Simulation summary

Calculations on the removal of one surface atom as SiBr4(g) on initially bare Si(100), with buckled dimers (p(2×2)), after adsorbing 5.1 HBr per nm² (1.18 nm² cell) with rev-vdW-DF2//r2SCAN+rVV10 (remark: not checked against measurements; a rebuilt layer, which a real surface needn't reach; an upper bound) yield a minimum removal energy over the sites sampled, any ligands coming from the surface of 3.18 eV.

Calculations on the removal of one surface atom as CCl4(g) on 7.5 Cl/nm² adsorbed on the initially bare 4H-SiC (11$\bar{2}$0) surface (1.07 nm² supercell) with HSE06//r2SCAN+rVV10 (remark: not checked against measurements; an upper bound) yield a minimum removal energy over the sites sampled, any ligands coming from the surface of 7.87 eV.

Calculations on the removal of one surface atom as H2O(g) on rearranged form of fluorinated α-Al2O3(1-102), with terminal F and bridging F, after adsorbing 1.6 HF per nm² (1.22 nm² supercell) with HSE06//r2SCAN+rVV10 (remark: not checked against measurements; a rebuilt layer, which a real surface needn't reach; an upper bound) yield a minimum removal energy over the sites sampled, any ligands coming from the surface of 3.15 eV.

With HSE06//r2SCAN+rVV10, we obtain for the removal of one surface atom as CF2(g) on diamond(111), with one H on each top C atom, after replacing 13.7 H per nm² by F (0.88 nm² supercell) (remark: not checked against measurements; an upper bound) a minimum removal energy over the sites sampled, any ligands coming from the surface of 8.31 eV.

With HSE06//r2SCAN+rVV10, we obtain for the removal of one surface atom as GeCl(g) on Ge(110):H with one H on every top-layer Ge atom, after uptake of 0.7 HCl per nm² (1.36 nm² supercell) (remark: not checked against measurements; a rebuilt layer, which a real surface needn't reach; an upper bound) a minimum removal energy over the sites sampled, any ligands coming from the surface of 4.34 eV.

Calculations on the removal of one surface atom as IrH(g) on H adsorbed on clean Ir(111), coverage 11.8 nm⁻² (0.76 nm² supercell) with r2SCAN+rVV10 (remark: not checked against measurements; an upper bound) yield a minimum removal energy over the sites sampled, any ligands coming from the surface of 8.22 eV.

Calculations on the removal of one surface atom as WO2Cl2(g) on initially bare m-WO$_3$(001) at an oxygen replacement density of 1.8 nm⁻², with 2 Cl taking the place of each O (1.08 nm² supercell) with HSE06//r2SCAN+rVV10 (remark: not checked against measurements; an upper bound) yield a minimum removal energy over the sites sampled, any ligands coming from the surface of 2.03 eV.